Computed values

F at the Σ5 (210)[001] symmetric tilt grain boundary in fcc Rh, most stable site, one solute atom per 0.81 nm² by DFT-r2SCAN => solute-to-nearest-Rh distance for the F solute 2.14 Å, Bader partial charge of the F impurity atom -0.70 e, atomic volume of the F solute (Voronoi) 12.3 Å³